Simulation summary

CsRbPb2Br6 [P4/mmm] by MACE-MPA-0+D3(BJ) (machine-learned potential) => Hill-averaged shear modulus G_H 8.01 GPa, Young's modulus E in the Hill approximation 21.36 GPa, C11 48.53 GPa, C12 7.93 GPa, C13 7.69 GPa, C33 48.69 GPa